Calculated properties

compound  case  functional  remark  quadrupole coupling C_Q of ¹⁷O [MHz]
amorphous InGaZnO4 of low density (5.24 g/cm³)  O atom (bonded to 1 In and 2 Zn; to 1 In, 1 Ga and 2 Zn without the defect; 3.12 Å from the defect) at an O vacancy (charge 0; the missing O was bonded to 1 In, 2 Ga and 1 Zn; nearest metals Zn at 1.7 Å, Ga at 1.8 Å, Ga at 1.9 Å, In at 2.5 Å and Zn at 3.7 Å)  LAK on r²SCAN geometries  such values missed their lab check; a learned potential made the glass  4.62